We ran r²SCAN on Ag1 Cu1 Ga1 Mg3 Y3 in P-6, hexagonal and found that its 400–700 nm absorption cross section per volume of a sphere in water in the small-particle limit is 24 μm²/μm³ and its 700–1350 nm absorption cross section per volume of a sphere in water in the small-particle limit is 5.4 μm²/μm³.